[r2SCAN] TcRuAl2 in P4/nmm: r2SCAN electron-phonon resistivity at 300 K in the lowest-resistivity direction = 18.06 μΩ-cm, resistivity anisotropy ρ_max/ρ_min (r2SCAN) = 3.77, phonon contribution to the resistivity at 77 K (Ziman formula, r2SCAN meta-GGA) = 2.99 μΩ-cm, temperature coefficient of resistivity (TCR) due to electron-phonon scattering at 300 K, calculated with r2SCAN = 0.382 % per K, Drude mean free time of electrons at 300 K from the r2SCAN functional = 16.6 fs, ħω_p (r²SCAN) = 3.51 eV
[r2SCAN] Ba2Sn in Pnma, No. 62: E_form = -0.77 eV/atom
[r2SCAN] ZrNbZn4 in F-43m, No. 216: theoretical density = 7.88 g/cm^3, energy above the convex hull of competing phases = 23 meV atom⁻¹, E_coh = 3.28 eV/atom, Fermi-level density of states = 0.48 per eV per atom
[r2SCAN+rVV10, from the elastic constants] K2SnAs2 in Ibam: vL (polycrystal) = 3.10 km/s, vt (polycrystal) = 1.53 km/s, Debye characteristic temperature from elastic data = 154 K
[r2SCAN] Au5Cd in R32: theoretical density = 16.99 g/cm^3, energy above the convex hull of competing phases = 5 meV atom⁻¹, E_coh = 3.13 eV/atom, Fermi-level density of states = 0.27 per eV per atom
[r2SCAN] CaP2O6 in C2/c, No. 15: net magnetic moment μ = 0.00 Bohr magnetons per atom
[r2SCAN] InPb2Bi in P4/mmm, No. 123: theoretical density = 10.03 g/cm^3, energy above the convex hull of competing phases = 78 meV atom⁻¹, E_coh = 2.54 eV/atom, Fermi-level density of states = 0.40 per eV per atom
[HSE06] Li5AgAs2 in Pm: net magnetic moment μ = 0.00 Bohr magnetons per atom
[PBEsol, for the best-conducting or the mean polarisation] SrCu2Ga in R-3m, No. 166, wavelength: 555, thickness: 10: lowest plasmon energy for the most conductive or the average polarisation = 3.04 eV
[HSE06] RbKCu2H4 in C2, No. 5: computed band gap = 2.48 eV
[r2SCAN] BaZn2P2 in P-3m1, No. 164: E_form = -0.80 eV/atom
[r2SCAN+rVV10] BaAgTeF in P4/nmm, No. 129: pressure dependence of the mean index of refraction d⟨n⟩/dP = 11.19 10⁻³ per GPa, maximum stress-optic coefficient = 33.56 per TPa, largest longitudinal-mode acousto-optic figure of merit = 13.31 10⁻¹⁵ s³/kg, maximum Brillouin figure of merit n⁷p²/(ρv) = 722 10⁻⁹ m² s/kg
[r2SCAN+rVV10] InSn2Cl5 in Aea2, No. 41: volume per atom = 30.1 Å³ per atom
[r2SCAN] CsPt4P2 in Cmmm, No. 65: Fermi velocity (RMS average) = 5.28 10⁵ m/s, ωp,mid/ωp,min = 4.2
[r2SCAN with spin-orbit coupling] Na3N in P6/mmm: E_inv (r2SCAN, negative for inverted bands) = -0.44 eV
[r2SCAN+rVV10] BaCdAsF in P4/nmm, No. 129, temperature: 300: lattice thermal conductivity along the most conductive direction at 300 K (BTE, r2SCAN) = 4.10 W m-1 K-1, vdW-corrected r2SCAN phonon thermal conductivity κph in the direction of poorest heat conduction at 300 K = 2.58 W m-1 K-1, κL,max/κL,min (r2SCAN+vdW, 300 K) = 1.6, isotopically pure average lattice thermal conductivity at 300 K (r2SCAN, BTE) = 3.61 W m-1 K-1, mean fractional phonon linewidth ⟨Γ/ω⟩ at T = 300 K from vdW-corrected r²SCAN = 2.3 %, wave-like tunneling fraction of the lattice thermal conductivity at 300 K from the Boltzmann transport equation with r2SCAN = 3 %
[HSE06] SiPCl in Pnnm, No. 58: computed band gap = 3.21 eV
[r2SCAN+rVV10] ZnSnN2 in Pmc2_1, No. 26: theoretical density = 6.61 g/cm^3, energy above the convex hull of competing phases = -106 meV atom⁻¹, E_coh = 3.84 eV/atom
[PBE] RbAu in Pm-3m, No. 221: computed smallest direct gap = 1.85 eV
[r2SCAN] RbTiIO6 in P312, No. 149: theoretical density = 4.03 g/cm^3, energy above the convex hull of competing phases = 22 meV atom⁻¹, E_coh = 4.29 eV/atom
[r2SCAN] KTa3O5F6 in P-6: low-frequency dielectric constant = 18.7
[r2SCAN] YPtP in P-6m2, No. 187: energy above the convex hull of competing phases = -70 meV atom⁻¹, Fermi-level density of states = 0.36 per eV per atom
[r2SCAN] LiCaGe in Pnma, No. 62: transport spin polarization (negative if minority spins dominate) = 0.0 %, smallest principal value of the plasma frequency tensor = 2.15 eV, highest Drude plasma frequency along any direction = 3.90 eV, resistivity scaling figure of merit ρ0 × λ = 22.0 10⁻¹⁶ Ω m², ρλ along the best axis = 12.4 10⁻¹⁶ Ω m², product of bulk resistivity and mean free path along the least favourable axis = 37.6 10⁻¹⁶ Ω m²
[r2SCAN+rVV10] BiPoI in P3m1, No. 156: lowest Γ-point optical vibrational wavenumber = 57 cm⁻¹, maximum zone-center phonon frequency with LO-TO splitting = 139 cm⁻¹, average frequency of the IR-active modes = 61 cm⁻¹
[r2SCAN] Sr2Be2AsP3 in Imm2, No. 44: net magnetic moment μ = 0.00 Bohr magnetons per atom
[r2SCAN+rVV10] NbNS in Pmmn: net magnetic moment μ = 0.00 Bohr magnetons per atom
[anisotropic Eliashberg theory in PBEsol] Li2CoH4 in I4/mmm, No. 139: superconducting transition temperature from anisotropic Eliashberg theory = 0.0 K
[HSE06] CsNaAu2Te2 in Ibam, No. 72: computed band gap = 2.40 eV
[Boltzmann equation in PET-MAD, on a structure that the potential relaxed and DFT didn't] delafossite CuScO2 in R-3m, temperature: 300: coherence fraction κC/κL at 300 K (MLIP, BTE) = 1 %, fraction of the scattering of heat-carrying phonons arising from four-phonon (4ph) processes at 300 K in a Boltzmann transport calculation with a machine learning interatomic potential (MLIP) = 13 %, Λ50 at 300 K (phonon BTE, MLIP) = 74.8 nm
[phonons alone in PBEsol, at 300 K] CaNi3Zn2 in P6/mmm: 300 K mean free path of conduction electrons = 10.9 nm
[r2SCAN] Ti3Mo2Si3N in P63/mcm: E_form = -0.97 eV/atom
[r2SCAN] 4Hb-TaSe2 in P63/mmc (remark: the magnetic order is undecided): largest atomic magnetic moment = 0.35 μB, magnetization = 0.05 T, magnitude of the spin polarisation P at the Fermi energy = 26 %, ferromagnetic stabilization energy relative to the lowest competing magnetic order = 1 meV per magnetic atom